compound & symmetry & system & method & remark & result \\
\hline
ordered GaAl$_{0.5}$In$_{0.5}$O$_3$ & #8 & - & GGA-PBE & - & mean Al–neighbor distance (4 nearest neighbors) 1.808 angstrom; mean In–neighbor distance (4 nearest neighbors) 2.151 angstrom \\
ordered Si$_{0.5}$Sn$_{0.5}$(0001) & #166 & hydrogen-terminated film, 20.6 Å thick & GGA-PBEsol & - & CBM depth below vacuum 3.96 eV \\
GeBiSbTe4 & R3m, no. 160 & free-standing 2D crystal, 2L & vdW-DF-cx & doubtful & CBM depth below vacuum 5.20 eV \\
LaY(11$\bar{2}$0) & #156 & 5.5 Å thick film & SevenNet-0 (machine-learned potential) & - & surface energy per unit area 0.48 J/m² \\